Computed values

We ran r2SCAN+rVV10 on Mg2Zr5O12 (magnesium zirconium oxide) (P-1) and found that its magnetization M is 0.00 Bohr magnetons per atom.

When HfTiN (Cmmm) is calculated with r2SCAN meta-GGA, the magnetization M is 0.00 Bohr magnetons per atom.

When MnFeGa intermetallic (P3m1) is calculated with r2SCAN meta-GGA, the magnetization M is 1.99 Bohr magnetons per atom.

We ran r2SCAN+U on CaCuMg30O32 (calcium copper magnesium oxide) (P4/mmm) and found that its magnetization M is 0.00 Bohr magnetons per atom.

When olivine-type Ca2SiSe4 is calculated with HSE06 hybrid DFT, the magnetization M is 0.00 Bohr magnetons per atom.

When Pd4P (palladium phosphide) (Pm) is calculated with r2SCAN meta-GGA, the magnetization M is 0.00 Bohr magnetons per atom.

We ran r2SCAN+rVV10 on C8N2F4 (P2_12_12_1) and found that its magnetization M is 0.00 Bohr magnetons per atom.

When Sn5Se6 (tin selenide) (C2/m) is calculated with r2SCAN+rVV10, the magnetization M is 0.00 Bohr magnetons per atom.